Computed values

Formula  Space group  Method  Cell volume per atom [Å³/atom]
YNbB3  #11  DFT-r2SCAN  12.2
Rb2HgTe  #225  r2SCAN+rVV10  38.5